Calculations on Te substituting for I (site 2 of 3) in ZrI2Cl in Amm2 (1 in 16) with PET-OMat-S+D3(BJ) (machine-learned potential) yield a ΔE_sub of 0.83 eV.
Calculations on Ga incorporated on the Pb sublattice (Ga_Pb) in CsPbBr₃ in R3̄c, No. 167 (1 in 6) with DFT (PBEsol) yield a ΔE_sub of 0.99 eV.
With HSE06 hybrid DFT, we obtain for Mg incorporated on the Pd sublattice (Mg_Pd) in L12 PdCu₃ (1 in 8) a ΔE_sub of 0.21 eV.
With vdW-DF3-opt2, we obtain for I incorporated on the Te sublattice (I_Te) (site 3 of 4) in Hg₃SeTe₂ in P3m1, No. 156 (1 in 16) (remark: doubtful: it includes the strain energy of another functional's geometry) a ΔE_sub of -0.54 eV.